| Crystal | Symmetry | Theory | NN Cu–Ga separation [angstrom] | NN Sc–Cu separation [angstrom] |
|---|---|---|---|---|
| GaCuSc | P-6m2, No. 187 | r2SCAN | 2.43 | 2.91 |